According to r2SCAN+rVV10, Ba3PdO4 [I4/mmm] has a mean atomic volume of 18 Å³/atom.

According to DFT (r2SCAN), Fr2KScBr2Cl4 [I4/mmm] has a mean atomic volume of 35 Å³/atom.

At the DFT (PBEsol) level, VMoP2 [Pmc21] (2 + 2 superlattice) shows a mean atomic volume of 14 Å³/atom.

At the HSE03 level, MnFe2Pt3 [P4/mmm] (remark: not the ground state) shows a mean atomic volume of 15 Å³/atom.